Simulation summary

Calculations on a free-standing (-111) slab of monoclinic (P21/c) Hf0.5Zr0.5O2 with 6 cation layers (Hf and Zr in alternate planes, bare, 1 Zn on Hf sites and 1 O vacancy per 44 Å² cell, dopants in the outermost cation layer) with one-shot HSE06 on r2SCAN+rVV10 orbitals and geometries (remark: the same calculation in r2SCAN+rVV10 missed its lab check) yield an energy of segregation from the centre of the film (negative if favourable) of -1.740 eV per Zn.